Ca1 Cu1 La1 Pd1 (Amm2) was studied in HSE06 hybrid DFT, where its density of states within about 0.2 eV of the Fermi level equals 0.557 states/eV per atom and its mean Fermi velocity equals 4.317 10⁵ m/s. Mo4 Nb2 W3 (P-3m1) ((0001) plane strained biaxially by -0.5%) was studied in DFT (PBEsol), where its density of states within about 0.2 eV of the Fermi level equals 0.485 states/eV per atom, its energy relative to the unstrained cell equals 0.885 meV/atom and its mean in-plane stress, positive in tension equals -2.069 GPa. As2 Ba1 Cu1 Nb1 (I-4m2) was studied in DFT (PBEsol), where its density of states within about 0.2 eV of the Fermi level equals 0.741 states/eV per atom, its shear modulus (Hill average) equals 32.70 GPa, its Young's modulus (Hill average) equals 84.93 GPa, its elastic constant C11 equals 110.9 GPa, its elastic constant C12 equals 64.52 GPa and its elastic constant C13 equals 49.25 GPa. Within r2SCAN-L, MnRhPtGa (F-43m) is found to have a density of states within about 0.2 eV of the Fermi level of 0.416 states/eV per atom, a mean Fermi velocity of 5.289 10⁵ m/s, a spin polarisation near the Fermi level of 4.77 % and a largest spin moment on one atom of 3.863 μB. Within HSE06 hybrid DFT, Ni5SiAs (P4/mmm) (+0.5% uniaxial strain along [001]) is found to have a density of states within about 0.2 eV of the Fermi level of 0.381 states/eV per atom, an energy relative to the unstrained cell of 0.098 meV/atom and a uniaxial stress, positive in tension of 0.581 GPa. Within r2SCAN+rVV10+SOC, Ag2 Au1 Zn1 (I4/mmm) is found to have a density of states within about 0.2 eV of the Fermi level of 0.263 states/eV per atom and a mean Fermi velocity of 13.04 10⁵ m/s. Ga1 Hf1 Pt1 (P63/mmc) was studied in DFT (PBEsol), where its density of states within about 0.2 eV of the Fermi level equals 0.509 states/eV per atom, its shear modulus (Hill average) equals 63.47 GPa, its Young's modulus (Hill average) equals 169.7 GPa, its elastic constant C11 equals 324.2 GPa, its elastic constant C12 equals 141.7 GPa and its elastic constant C13 equals 123.4 GPa. Nb1 Ta1 V3 (Cm) was studied in HSE12s, where its density of states within about 0.2 eV of the Fermi level equals 0.996 states/eV per atom. Within AM05, BaNiCu2 (R3m) is found to have a density of states within about 0.2 eV of the Fermi level of 0.556 states/eV per atom and a mean Fermi velocity of 4.741 10⁵ m/s. Rh3CuIn4 (P4/mmm) was studied in DFT-LDA, where its density of states within about 0.2 eV of the Fermi level equals 0.416 states/eV per atom. As1 Ir1 Li1 Sc1 (F-43m) was studied in DFT-LDA, where its density of states within about 0.2 eV of the Fermi level equals 0.094 states/eV per atom. Ag5Cu3 (P4/mmm) (-1.5% uniaxial strain along [110]) was studied in DFT-LDA, where its density of states within about 0.2 eV of the Fermi level equals 0.271 states/eV per atom.